With r²SCAN on HSE06 geometries, we obtain for Mg on Hf's site next to Si on Hf's site in HfO2 [Pca21] (charge -3, spin 1/2, about C1 symmetry, nucleus: O with 1 Si at 1.67 Å, 1 Mg at 2.11 Å and 1 Hf at 2.14 Å, 1.67 Å from the atom with the most spin) (remark: the electron may be partly the host's own; in a test radical the isotropic part was over 25% off the all-electron value) an isotropic ¹⁷O hyperfine coupling a of -44.5 MHz and an axial ¹⁷O hyperfine coupling b (A∥ = a + 2b) of -9.86 MHz.

Calculations on a complex of substitutional nitrogen on the oxygen site and substitutional fluorine on the oxygen site in cubic yttria [#206] (charge +1, spin 1/2, about C1 symmetry, nucleus: O with 4 Y at 2.26 to 2.35 Å, 3.02 Å from the atom with the most spin) with HSE06 hybrid DFT yield an isotropic ¹⁷O hyperfine coupling a of -9.86 MHz, an axial ¹⁷O hyperfine coupling b (A∥ = a + 2b) of -5.27 MHz, a quadrupole coupling eQVzz/h of ¹⁷O of 0.68 MHz, a field-gradient asymmetry η of 0.33, a net spin on the atom (in its Voronoi cell) of 0.031 electrons and a net s spin on the atom (in its PAW sphere) of 0.001 electrons.

Calculations on substitutional cobalt on the titanium site in tetragonal STO (charge +1, spin 1, about C1 symmetry, nucleus: O with 1 Co at 1.86 Å, 1 Ti at 2.11 Å and 3 Sr at 2.65 to 2.75 Å, 1.86 Å from the atom with the most spin) with r²SCAN on HSE06 geometries (remark: a lower, rearranged state exists; some of the distortion may be the host's own; in a test radical the isotropic part was over 25% off the all-electron value) yield an isotropic ¹⁷O hyperfine coupling a of -0.31 MHz and an axial ¹⁷O hyperfine coupling b (A∥ = a + 2b) of 5.55 MHz.

With DD-PBE0 on HSE06 geometries, we obtain for a complex of substitutional yttrium on the zirconium site and substitutional nitrogen on the oxygen site in monoclinic zirconium dioxide [#14] (charge +1, spin 1/2, on the O site with 3 Zr at a mean 2.09 Å, about C1 symmetry, nucleus: O with 1 N at 1.38 Å and 3 Zr at 2.29 to 2.32 Å, 1.38 Å from the atom with the most spin) an isotropic ¹⁷O hyperfine coupling a of -12.2 MHz, an axial ¹⁷O hyperfine coupling b (A∥ = a + 2b) of -23.5 MHz, a quadrupole coupling eQVzz/h of ¹⁷O of -11.4 MHz and a net spin on the atom (in its Voronoi cell) of 0.129 electrons.